First-principles data

formula; system; theory; remark; result
Ir(111)/w-Al0.67Sc0.33N(0001)/Ir(111) capacitor in short circuit; 8 cation planes thick, ordered alloy with zigzag chains of the rarer cation, fcc Ir strained to fit the film, abrupt single-domain model, polarized from bottom to top, with one N moved from the film's outermost layer into the electrode at the top interface, one per 55 Å², neutral cell; r²SCAN+rVV10; not checked against measurements; "distance from the emptied site to the nearest Sc (after relaxation) 2.22 Å; distance from the emptied site to the nearest Ir (after relaxation) 2.09 Å; distance from the emptied site to the nearest Al (after relaxation) 2.02 Å; distance from the moved N to the nearest Ir (after relaxation) 1.97 Å"
shorted parallel-plate capacitor made of (0001)-oriented WZ Al0.67Sc0.33N and (001)-oriented, iridium-terminated IrAl electrodes; 8 cation planes thick, ordered alloy with zigzag chains of the rarer cation, CsCl-type IrAl strained to fit the film, abrupt single-domain model, polarized from bottom to top, with one N moved from the film's outermost layer into the electrode at the bottom interface, one per 83 Å², neutral cell; r²SCAN+rVV10; "not checked against measurements; the electrode is strained by up to 5.7%"; "distance from the emptied site to the nearest Sc (after relaxation) 2.17 Å; distance from the emptied site to the nearest N (after relaxation) 2.92 Å; distance from the emptied site to the nearest Ir (after relaxation) 1.27 Å; distance from the emptied site to the nearest Al (after relaxation) 1.82 Å; distance from the moved N to the nearest Ir (after relaxation) 2.05 Å; distance from the moved N to the nearest Al (after relaxation) 1.96 Å"